Calculated properties

When a neutral B-on-S antisite (site 2 of 4) in CaB2S4 (space group Cc) (42-atom cell, from the pure elements) is calculated with DFT (PBEsol), the formation energy is 3.5 eV.